Calculated properties

1. Sc4Ga4Ti7GeNb4Sb4O48 (100) surface in Cm: r²SCAN E_surf 1.14 J/m^2
2. TiSe7 in P21/m, (100) surface: r²SCAN+D4 E_surf 0.12 J/m^2